Simulation summary

Ge(001) contacted by ScNiSi | r²SCAN with HSE06 band edges (remark: this method failed its lab check) | ΦBn: 0.45 eV | ΦBp: 0.20 eV
Fm-3m PrH2(111)/P-6m2 GaSe(0001) contact | r²SCAN+rVV10 with HSE06 band edges (remark: this method failed a lab check: a barrier's change between two metals on one substrate; 4f levels left out) | ΦBn: 0.12 eV | ΦBp: 1.66 eV
P4_2/mnm CrO2(100)/P2_1/c Pb2O3(10-1) contact | r²SCAN+rVV10 with HSE06 band edges (remark: this method failed a lab check: a barrier's change between two metals on one substrate) | ΦBn: 0.68 eV | ΦBp: 1.30 eV
Si(001) contacted by La2Ni3 | r²SCAN with HSE06 band edges (remark: this method failed its lab check) | ΦBn: 0.35 eV | ΦBp: 0.77 eV
TiN(001) on top of ZnO(11−20) | r²SCAN+rVV10 with HSE06 band edges | ΦBn: -0.49 eV
P6_3/mmc Ti2AlN(0001)/P4_2/mnm MgSb2O6(101) contact | r²SCAN+rVV10 with HSE06 band edges (remark: this method failed a lab check: a barrier's change between two metals on one substrate) | ΦBn: -0.17 eV | ΦBp: 3.44 eV
Pm-3m YbIn(111) on P-3c1 Mg4Nb2O9(0001) | r²SCAN+rVV10 with HSE06 band edges (remark: this method failed a lab check: a barrier's change between two metals on one substrate) | ΦBn: 0.31 eV | ΦBp: 4.94 eV
R-3m Pt2Te3(0001)/Pnma YCuS2(001) contact | r²SCAN+rVV10 with HSE06 band edges (remark: this method failed a lab check: a barrier's change between two metals on one substrate) | ΦBn: 1.38 eV | ΦBp: 1.27 eV
Al(111) on top of LaGaO3(120) | r²SCAN+rVV10 with HSE06 band edges | ΦBn: 2.15 eV
P4/nmm ZrSiSe(001)/R-3c Ga2O3(01-12) contact | r²SCAN+rVV10 with HSE06 band edges (remark: this method failed a lab check: a barrier's change between two metals on one substrate) | ΦBn: 1.95 eV | ΦBp: 2.69 eV
AlN(000-1) contacted by CaAl2 | r²SCAN with HSE06 band edges (remark: this method failed its lab check) | ΦBn: 1.47 eV | ΦBp: 4.14 eV
Pmmn Ag3Sn(001)/P-3m1 HfS2(0001) contact | r²SCAN+rVV10 with HSE06 band edges (remark: this method failed a lab check: a barrier's change between two metals on one substrate) | ΦBn: 0.24 eV | ΦBp: 1.60 eV